Simulation summary

At the DFT-HSE06 level, Zn3MnF8 (Cm) shows a size of the largest magnetic moment inside any manganese atomic sphere of 4.12 μ_B.